DFT results

BEEF-vdW predicts that MgZnCd2S3Se (space group Cm) has a volume of 25.0 Å³/atom.

DFT-r2SCAN predicts that BeAg2TiSe4 (space group I-42m) has a volume of 23.4 Å³/atom.

MACE-MPA-0 (machine-learned potential) predicts that CuIn3N2S2 (space group P-4m2) has a volume of 18.8 Å³/atom.

rVV10 predicts that AuS2Cl (space group C222_1) has a volume of 25.1 Å³/atom.